DFT results

formula	symmetry	functional	crystallographic density D<sub>x</sub> [g/cm³]
Al2CeLaO6	R32	r²SCAN+U	6.58